DFT results

H/Ge(111) at a coverage of one H on every top-layer Ge atom, etch step (*Ge)Si(OH)3 + HCl(g) → *GeH + SiCl(OH)3(g) (HCl breaking the last Si-Ge back bond), A_cell = 1.25 nm²; r2SCAN+rVV10; change in outward dipole moment per cell from the initial surface to the transition state: -0.37 e Å; transition-state Hirshfeld charge of the reacting germanium atom: 0.05 e; transition-state Hirshfeld charge of the reacting silicon atom: 0.47 e; transition-state Hirshfeld charge of the reacting chlorine atom: -0.20 e; transition-state Hirshfeld charge of the reacting hydrogen atom: -0.02 e; change in outward dipole moment per cell after the reaction step and removal of any gaseous product, relative to the surface before the step: -0.08 e Å
H/Si(110) at a coverage of one H on every top-layer Si atom, etch step (*Si)(*SiH)2SiF + HF(g) + NH3(g) → (*SiH)2SiF2 + *SiH + NH3(g) (HF breaking the Si-Si back bond, with NH3 as the proton's relay), A_cell = 1.25 nm²; r2SCAN+rVV10; change in outward dipole moment per cell after the reaction step and removal of any gaseous product, relative to the surface before the step: -0.15 e Å
OH-terminated SiO2(101) (α-cristobalite, single silanols, 4.9 OH nm⁻²), etch step (*O)3SiF + Cl2(g) → (*O)2SiClF + *OCl (Cl2 breaking the Si-O back bond), A_cell = 1.63 nm²; r2SCAN+rVV10; outward supercell dipole with surface-bound products minus that of the starting surface: 0.05 e Å
Si0.5Ge0.5(100)-(2×1), with one Cl on each dimer atom, etch step (*Ge)(*Si)GeCl2 + H(g) → (*Ge)GeHCl2 + *Si• (H• breaking the Ge-Si back bond, from the Ge side; once the site has reacted with 1 Cl2), at a site with one Ge that starts bonded to Cl at 2.18, Cl at 2.27, Si at 2.44 and Ge at 2.52 Å, whose 2.44 Å bond breaks, 1.22 nm² cell; r2SCAN+rVV10 (remark: includes the strain of a crowded layer; one random arrangement of the alloy); change in outward dipole moment per cell from the initial surface to the transition state: 0.01 e Å; transition-state Hirshfeld charge of the reacting silicon atom: 0.00 e; transition-state Hirshfeld charge of the reacting germanium atom: 0.22 e; transition-state Hirshfeld charge of the reacting hydrogen atom: -0.01 e; outward supercell dipole with surface-bound products minus that of the starting surface: 0.02 e Å